Calculated properties

Within DFT-r2SCAN, Ga3O3(PO4) in R3m is found to have a volumetric mass density of 4.81 g/cm³, an E_hull (compound itself excluded from the hull) of -2 meV atom⁻¹ and a crystal binding energy relative to isolated atoms of 5.10 eV/atom. In experiments on Ga3O3(PO4) (R3m), the density is 4.843 g/cm³ (trigonal, calculated from X-ray cell). Within DFT-r2SCAN, NaPdPS4 in I4/mcm is found to have a volumetric mass density of 2.87 g/cm³, an E_hull (compound itself excluded from the hull) of -21 meV atom⁻¹ and a crystal binding energy relative to isolated atoms of 3.59 eV/atom. InHg₁₀Ba₃ in Immm was studied in r2SCAN+rVV10, where its volumetric mass density equals 10.81 g/cm³, its E_hull (compound itself excluded from the hull) equals -3 meV atom⁻¹, its crystal binding energy relative to isolated atoms equals 1.67 eV/atom and its Fermi-level density of states equals 0.44 per eV per atom. GaMg₂Li in Fm3̄m was studied in DFT-PBE, where its volumetric mass density equals 2.79 g/cm³, its E_hull (compound itself excluded from the hull) equals -2 meV atom⁻¹, its crystal binding energy relative to isolated atoms equals 1.99 eV/atom and its Fermi-level density of states equals 0.28 per eV per atom. Within DFT-PBE, TlHg₂AuRa₄ in P4/mmm is found to have a volumetric mass density of 8.90 g/cm³, a crystal binding energy relative to isolated atoms of 1.80 eV/atom and a Fermi-level density of states of 0.70 per eV per atom. LiSrGaN2 in P2/m was studied in r2SCAN+rVV10, where its volumetric mass density equals 4.98 g/cm³, its E_hull (compound itself excluded from the hull) equals 50 meV atom⁻¹ and its crystal binding energy relative to isolated atoms equals 4.00 eV/atom. Experiment gives LiSrGaN2 (monoclinic) a density of 4.914 g/cm³ (173 K, calculated from X-ray cell). Sn₃Hg₅ in Cmcm was studied in DFT-r2SCAN, where its volumetric mass density equals 9.26 g/cm³, its crystal binding energy relative to isolated atoms equals 1.44 eV/atom and its Fermi-level density of states equals 0.217 per eV per atom. Within DFT-r2SCAN, Ir₃Th in Pm3̄m is found to have a volumetric mass density of 19.03 g/cm³, a crystal binding energy relative to isolated atoms of 7.43 eV/atom and a Fermi-level density of states of 0.582 per eV per atom.